Calculated properties

BaRb₂Se₄Zn₂ (C2/m) | r²SCAN+rVV10 | ΔE_f -1.4 eV/atom
Cs₂O₄Rb₂Rh (C2/m) | r2SCAN | ΔE_f -1.3 eV/atom
AsSe₆Sn₄ (Cc) | r²SCAN+rVV10 | ΔE_f -0.3 eV/atom
Al₂BiO₈Sb (Cmmm) | r2SCAN | ΔE_f -2.1 eV/atom
La5Pt3 (P63/mcm) | r2SCAN | ΔE_f -1.0 eV/atom
CsSbTeO6 (Imma) | r2SCAN | ΔE_f -1.5 eV/atom
Cu8TeS4 (Cm) | r2SCAN | ΔE_f -0.1 eV/atom
Ni₅SbSn (P4/mmm) | r2SCAN | ΔE_f -0.1 eV/atom
warwickite-type BMgO₄Sc | r2SCAN | ΔE_f -3.2 eV/atom
C₃Cr₄Nb₂Zn₃ (C2/c) | r2SCAN | ΔE_f -0.2 eV/atom
Au₅Ba₅Zn₂ (C2/m) | r2SCAN | ΔE_f -0.6 eV/atom
Pd₆ScTi₃ (P2₁/m) | r2SCAN | ΔE_f -0.7 eV/atom